HSE06 run on ordered Mg₀.₅Zn₀.₅Se (P-4m2), Co_Zn, ordered phase of the alloy finished: nearest-neighbour Co–Se distance, charge state 0 = 2.45 angstrom, Δr(Co) from the lattice site, q = 0 = 0.00 angstrom, nearest-neighbour Co–Se distance, charge state -1 = 2.43 angstrom, Δr(Co) from the lattice site, q = -1 = 0.13 angstrom
HSE06 run on ordered Mg₀.₂₅Zn₀.₇₅Se (P-43m), Coᵢ, ordered phase of the alloy finished: nearest-neighbour Co–Se distance, charge state +2 = 2.46 angstrom, nearest-neighbour Co–Zn distance, charge state +1 = 2.61 angstrom
HSE06 run on ordered Mg₀.₁₂₅Zn₀.₈₇₅Se (F-43m), Co_Mg, ordered phase of the alloy finished: nearest-neighbour Co–Se distance, charge state 0 = 2.44 angstrom, Δr(Co) from the lattice site, q = 0 = 0.01 angstrom